HSE06 predicts that the (1 0 0) Ta2Si surface [Pnma] (10.1 Å film) has a density of states N(E) averaged over approximately EF ± 0.2 eV of 0.400 states/eV per atom. r2SCAN+rVV10 gives a nanosheet of IrNiSe4 [C2/m] (1 layer) a density of states N(E) averaged over approximately EF ± 0.2 eV of 0.512 states/eV per atom. PBEsol predicts that the (1 0 0) FePd6Zn5 surface [C2/m] (13.0 Å film) has a density of states N(E) averaged over approximately EF ± 0.2 eV of 0.439 states/eV per atom, a spin polarisation near the Fermi level of -37.71 % and a largest atomic spin magnetic moment of 3.147 μ_B. PBEsol gives the (1 0 0) PtAuCuIn surface [I-4m2] (6.0 Å film) (remark: doubtful) a density of states N(E) averaged over approximately EF ± 0.2 eV of 0.444 states/eV per atom. r2SCAN predicts that a (110) film of LaYAgCu (about 8 Å thick, with Cd for the outermost Ag) (remark: doubtful) has a density of states N(E) averaged over approximately EF ± 0.2 eV of 0.907 states/eV per atom. r2SCAN+SOC gives the (1 0 1) ordered Ba2.5Ca0.5Mg2 surface [P4/mmm] (4.2 Å film) a density of states N(E) averaged over approximately EF ± 0.2 eV of 1.870 states/eV per atom. rVV10 gives a sheet of Hf2TiSe4Te2 [C2/m] (2 layers) a density of states N(E) averaged over approximately EF ± 0.2 eV of 0.288 states/eV per atom. r2SCAN predicts that the (11-20) Rh2Co5Ni surface [R3m] (6.4 Å film) has a density of states N(E) averaged over approximately EF ± 0.2 eV of 0.920 states/eV per atom, a spin polarisation near the Fermi level of -54.80 % and a largest atomic spin magnetic moment of 2.154 μ_B.